First-principles data

At the r2SCAN meta-GGA level, Sn solute atom at the Σ9 (114) symmetric tilt grain boundary about the [1-10] axis in body-centred cubic Mo (substituting on the most compressed Mo site, one solute atom per 0.84 nm²) (remark: this method missed its lab check) shows an energy change on moving the solute from a substitutional site in bulk Mo to the segregation site of -0.43 eV.